Calculated properties

wurtzite GaN, Au_Ga, M_tot = 3 μ_B at q = +1, M_tot = 2 μ_B at q = 0 by HISS (remark: such barriers missed their lab check, and real ones can be far lower) -> hole capture barrier Eb (classical, CCD, initial charge state q = 0) 0.19 eV, Marcus activation energy for hole capture by the defect in charge state 0 0.22 eV